- O/Ag(100) with 18.1 O atoms nm⁻² adsorbed on the originally clean surface, 1.33 nm² slab cell: r2SCAN+rVV10 (remark: a rebuilt layer, which a real surface needn't reach; the slab may be too thin) average Bader charge of added O bonded to 5 Ag, at least one of which lies more than 0.6 Å above it -1.00 e, mean length of the bonds from added O to its Ag neighbours (5 bonded, one or more over 0.6 Å higher than the O) 2.221 Å
- reaction Ir(MeCp)(chd)* → Ir(MeCp)* + chd* on Ir(111) precovered with 5.6 NH per nm², 1.61 nm² cell, chd: 1,3-cyclohexadiene: rev-vdW-DF2 (remark: this method missed its lab check on clean surfaces' barriers; the layer has a lower arrangement that the search missed; the search may have missed a lower arrangement of the layer; a lower path, on which other bonds change too, may exist; the clean surface's value is doubtful; DFT didn't follow the whole path; it binds differently on the clean surface) ΔE_TS relative to the clean surface (gas-phase reference for both) 0.70 eV
- Cl/Ru(101̄0) with 13.1 Cl atoms nm⁻² adsorbed on the originally clean surface, reaction Cl(g) → Cl(surface), 0.92 nm² slab cell: r2SCAN+rVV10 (remark: this method missed its lab check; a rebuilt layer, which a real surface needn't reach; r2SCAN+rVV10's magnetism here may be an artefact) average reaction energy from zero to this coverage -3.23 eV
- monoclinic ZrO₂, Sc incorporated on the Zr sublattice next to Ga incorporated on the Zr sublattice, charge -1, spin 1/2, about C1 symmetry, nucleus: Zr with 7 O at 2.05 to 2.27 Å, 3.68 Å from the atom with the most spin: r2SCAN on HSE06 geometries (remark: this charge is never the stable one; the isotropic part lacks core polarization; in a test radical the isotropic part was over 25% off the all-electron value) ⁹¹Zr dipolar hyperfine term T (A∥ = a_iso + 2T) -0.12 MHz
- Zn-doped BAs (F-43m, 5.7×10²⁰ cm⁻³, 1.56% of B sites substituted), without spin-orbit coupling, periodic arrangement of neutral dopant atoms, undoped bulk r2SCAN cell dimensions: DFT-r2SCAN (remark: the same calculation in HSE06 missed its lab check) calculated doped-minus-undoped band gap difference using the host-like band edges -0.132 eV
- rearranged form of fluorinated monoclinic HfO2(-111), with F, then modified (O replaced by 2 F: 1.5 per nm²), recoil ejection of HfF5 from the surface, 13.84 eV recoil along the outward surface normal applied to HfF₅ as a unit, bridging ligands included, 2 Hf-O, 1 Hf-F and 5 F-Hf surface bonds, Hf 3.77 Å beneath the topmost atom, 1.31 nm² supercell, T = 0 K, single MD trajectory, fragment taken as the kicked atoms with any ligands carried along, less any that detached: r2SCAN molecular dynamics (remark: may be off, as the trajectory didn't conserve energy well) sum of the atomic-sphere magnetic moments of the departing fragment at 166.11 fs 0.00 Bohr magnetons, sum of the atomic-sphere magnetic moments of the departing fragment at 195.79 fs 0.00 Bohr magnetons, sum of the atomic-sphere magnetic moments of the departing fragment at 231.21 fs 0.00 Bohr magnetons, sum of the atomic-sphere magnetic moments of the departing fragment at 278.42 fs 0.00 Bohr magnetons, sum of the atomic-sphere magnetic moments of the departing fragment at 327.51 fs 0.00 Bohr magnetons
- Si, Li interstitial next to substitutional Al, charge 0, C3v symmetry, local vibrational mode: the only one, shared by the defect's Al and Li: DFT-r2SCAN proportion of the vibrational mode's kinetic energy localised on the aluminum of the defect 0.38, proportion of the vibrational mode's kinetic energy localised on the lithium of the defect 0.18, mode KE fraction on one Si (2.37 Å from defect Al) 0.16, greater of the fractional contributions to the mode kinetic energy from the 2 Si neighbours 2.48 Å away from the Li of the defect 0.06, mode KE fraction on one Si at 2.48 Å from defect Li (lower of 2 values) 0.02, mode KE fraction on one Si (2.46 Å from defect Al) 0.02
- mono-Br-terminated Ge(111), one Br per top-layer Ge, etch step (*Ge)3GeBr + H2O(g) + H2O(g) → (*Ge)3Ge(OH) + HBr(g) + H2O(g) (H2O replacing Br, with a second H2O as the proton's relay), 1.25 nm² slab cell: ωB97M-V//r2SCAN+rVV10 (remark: not checked against measurements) coadsorption energy of the two molecules before reaction (negative = bound) -0.49 eV, reaction energy ΔE = E(separated products) − E(separated reactants) 0.74 eV, energy of reaction from the isolated reactants to the adsorbed products, without desorption 0.07 eV, energy required to desorb both product molecules into the gas phase 0.66 eV